First-principles data

RuF4 adsorbed on Al-terminated RuAl(100) precovered with 9.3 Al per nm², 1.07 nm² cell
functional: rev-vdW-DF2
remark: an adsorbed state may be short-lived
shortest bond from adsorbate Ru to surface Al: 2.47 Å
shortest bond from adsorbate F to surface Al: 1.77 Å
longest Ru-F bond length within the adsorbate: 2.12 Å